| Compound | System | Method | Remark | Initial-state Zn 1s binding-energy shift (relative to its element's mean in the defect-free film) [eV] | Initial-state Zn 1s binding-energy shift (relative to the same atom without the defect) [eV] |
|---|---|---|---|---|---|
| low-density non-crystalline InGaZnO4 (mass density 4.75 g/cm³) | Zn atom (neighbours O at 1.89, 1.91 and 1.93 Å; nearest metal In at 3.22 Å; 3.29 Å from the defect) at interstitial H (charge +1; as a hydroxyl; nearest metals Zn at 2.4 Å, Ga at 2.5 Å, Zn at 2.7 Å, Zn at 3.3 Å and Zn at 3.3 Å) | r²SCAN | not checked against measurements; a learned potential made the glass; includes a lasting rearrangement of the glass; without the cell's charged background, about 0.2 eV higher per unit of positive charge; with the core hole its sign may differ | 0.24 | 0.97 |